DFT results

PBEsol on r2SCAN+rVV10 geometries run on parallel-plate capacitor of wurtzite-type Al0.67Sc0.33N(0001) with both Pt(111) plates grounded, 8 cation planes, ordered alloy with zigzag minority-cation chains, fcc Pt in-plane strained to the film, abrupt interfaces and one domain, metal atoms of the top electrode's first plane replaced by Al, polarization pointing into the film from the top interface (remark: not checked against measurements; an electrode reconstructed) finished: out-of-plane electric field in the film (negative if it opposes the polarization) = 0.3 MV/cm
r2SCAN+rVV10 run on tetragonal-phase (P4mm) PbTiO3 (001) capacitor with a SrO-ended SrRuO3(001) lower electrode and an Ir(001) upper electrode, shorted, film 17 cation planes thick, TiO2-terminated, cubic perovskite SrRuO3 and fcc Ir both strained to fit the film, abrupt interfaces and a single domain, polarized downward, reached by spontaneous polarization reversal from up (remark: not checked against measurements; carriers spilled into the film in r2SCAN+rVV10, so barriers and fields reflect a pinned band edge, not the interface) finished: out-of-plane electric field in the film (negative if it opposes the polarization) = -2.5 MV/cm
PBEsol on r2SCAN+rVV10 geometries run on a shorted capacitor of tetragonal (P42/nmc) HfO2 (100) between Ta-ended TaN(111) electrodes, 8 cation planes thick, clamped to the polar phase's lattice, pseudocubic indices, fourfold axis in the plane along the polar phase's long axis, rock-salt TaN strained to fit the film, abrupt single-domain model (remark: not checked against measurements; an electrode reconstructed) finished: out-of-plane electric field in the film (magnitude) = 0.0 MV/cm
TASK on r2SCAN+rVV10 geometries run on bottom W(110) / wurtzite Al0.67Sc0.33N (0001) / top Al(111) capacitor at short circuit, 8 cation planes thick, ordered alloy with zigzag chains of the rarer cation, bcc W and fcc Al strained to fit the film, abrupt single-domain model, polarized toward the top interface (remark: not checked against measurements) finished: out-of-plane electric field in the film (negative if it opposes the polarization) = 1.6 MV/cm
r2SCAN+rVV10 run on a shorted capacitor of polar (Pca21) Hf0.5Zr0.5O2 (111) between Pt(111) electrodes, 6 cation planes thick, ordered alloy, fcc Pt strained to fit the film, abrupt single-domain model, polarization counted from cubic fluorite, with Si in place of all the outermost cations at its top interface, polarized away from the top interface (remark: not checked against measurements; an electrode reconstructed; rough, as the potential in the film isn't linear; the film became distorted at an interface) finished: out-of-plane electric field in the film (negative if it opposes the polarization) = -7.1 MV/cm
PBEsol on r2SCAN+rVV10 geometries run on a shorted capacitor of wurtzite AlN (0001) between Ti-ended TiN(111) electrodes, 8 cation planes thick, rock-salt TiN strained to fit the film, abrupt single-domain model, with 1/3 N removed for each outermost cation at its top interface, polarized away from the top interface (remark: not checked against measurements) finished: out-of-plane electric field in the film (negative if it opposes the polarization) = 6.9 MV/cm
TASK on r2SCAN+rVV10 geometries run on polar Pca2_1 ZrO2(001) slab between the Ti faces of two TiN(111) electrodes shorted together, 8 cation planes thick, rock-salt TiN strained to fit the film, abrupt single-domain model, polarization counted from cubic fluorite, with 1/2 H added for each outermost cation at its top interface, polarized toward the top interface (remark: not checked against measurements) finished: out-of-plane electric field in the film (negative if it opposes the polarization) = -1.4 MV/cm
LDA on r2SCAN+rVV10 geometries run on shorted FeCAP made of (111)-oriented Pca21 HfO2 and Ru(0001) electrodes, 6 cation planes thick, hcp Ru strained to fit the film, abrupt single-domain model, polarization counted from cubic fluorite, with 1/2 F added for each outermost cation at its top interface, polarized away from the top interface (remark: not checked against measurements) finished: out-of-plane electric field in the film (negative if it opposes the polarization) = -1.6 MV/cm
RPBE on r2SCAN+rVV10 geometries run on short-circuited Fe(001)/PbTiO3(001)/Fe(001) capacitor with a tetragonal P4mm film, TiO2-terminated film of 17 cation planes, bcc Fe electrodes coherently strained to the film, sharp interfaces, monodomain (remark: not checked against measurements; carriers spilled into the film in r2SCAN+rVV10, so barriers and fields reflect a pinned band edge, not the interface) finished: out-of-plane electric field in the film (negative if it opposes the polarization) = -1.4 MV/cm
LDA on r2SCAN+rVV10 geometries run on parallel-plate capacitor of wurtzite-type Al0.67Sc0.33N(0001) with both Mo(110) plates grounded, 8 cation planes thick, ordered alloy with zigzag chains of the rarer cation, bcc Mo strained to fit the film, single domain, with Y in place of all the outermost cations at its top interface, polarized toward the top interface (remark: not checked against measurements; an interface reacted) finished: out-of-plane electric field in the film (negative if it opposes the polarization) = 3.1 MV/cm
PBEsol in Quantum ESPRESSO on r2SCAN+rVV10 geometries run on a shorted capacitor of polar (Pca21) Hf0.5Zr0.5O2 (001) between Re(0001) electrodes, 8 cation planes thick, ordered alloy, hcp Re strained to fit the film, abrupt single-domain model, polarization counted from cubic fluorite (remark: not checked against measurements; the electrode is strained by up to 5.5%) finished: out-of-plane electric field in the film (negative if it opposes the polarization) = 4.9 MV/cm
RPBE on r2SCAN+rVV10 geometries run on shorted FeCAP made of (001)-oriented Pca21 Hf0.5Zr0.5O2 and Mo(110) electrodes, 8 cation planes thick, ordered alloy, bcc Mo strained to fit the film, abrupt single-domain model, polarization counted from cubic fluorite, with 1/2 O removed and 1/2 N added for each outermost cation at its top interface, polarized away from the top interface (remark: not checked against measurements) finished: out-of-plane electric field in the film (negative if it opposes the polarization) = 0.5 MV/cm